With r2SCAN, we obtain for Hf6RhGa2 intermetallic [P-62m, No. 189] a 4p orbital population per Ga atom (occupied states) of 2.5 and an occupied Ga 4p band center relative to the Fermi level of -2.37 eV.